Formula; Symmetry; System; Method; Remark; Result
a-WO3; -; one He atom, most favorable site in one cell, center to nearest glass atom 3.6 Å before insertion, shortest contact after insertion 3.58 Å for He–O, no thermal motion; r2SCAN+rVV10; "a learned potential made the glass; bonds of the glass change; its cells are open ones, with large voids; counted from a lower form of the glass"; "atoms-in-molecules (AIM) charge on helium 0.00 e; largest shift in position of a host atom 0.47 Å; E_strain (glass) 0.00 eV"
a-Y2O3; -; one He atom, at one cell's bottleneck, in a ring of 3 Y and 3 O atoms, centred 1.93 Å from the nearest atom of the undisturbed glass, closest contact He to O 2.12 Å, at the transition state; r2SCAN+rVV10; a learned potential made the glass; "atoms-in-molecules (AIM) charge on helium -0.05 e; largest shift in position of a host atom 0.21 Å; E_strain (glass) 0.20 eV"
excess helium atom in a-Ti37Al27C36; -; in one cell, at the most stable site, with nearby atoms Ti 1.99, C 2.57, C 2.63 Å away; DFT (r2SCAN); "a most stable site has a host atom moved to another place, and a lower one may have been missed; a learned potential made the glass"; "He net atomic charge (Bader partitioning) -0.10 e; approx. partial volume V_He 7.3 Å3; maximum host-atom displacement d_max (found for aluminum) 3.27 Å"
Ir; Fm-3m; cleavage through a sheet of interstitial He in the (111) plane, 3.91 He per nm² or 1 per 4 primitive cells of the plane, neutral cell, cut between atomic planes 2.22 Å apart, with He on the relaxed surface after cleaving; DFT (r2SCAN); -; "partial charge on helium from Bader analysis 0.00 e; shortest He-Ir interatomic distance 3.861 Å"